## gas-phase fragmentation of the CCl2BrI⁻ anion to CCl2I⁻ and atomic bromine
ωB97M-V//ωB97X-D3(BJ) results
remark: not checked against measurements
D(0 K): 1.78 eV

## (100) surface of Si0.5Ge0.5 in the 2×1 reconstruction with one H at each end of every dimer, etch step (*Si)2Ge(OH)2 + H2O(g) + H2O(g) → (*Si)Ge(OH)3 + *SiH + H2O(g) (H2O breaking the Ge-Si back bond, with a second H2O as the proton's relay; once the site has reacted with 1 H2O), at the germanium atom that originally has 1.79 and 1.81 Å Ge-O bonds and 2.40 and 2.41 Å Ge-Si bonds, losing the 2.40 Å bond, 1.22 nm² per cell
r2SCAN+rVV10 results
remark: one random arrangement of the alloy
TS imaginary frequency (lower bound): 492 1/cm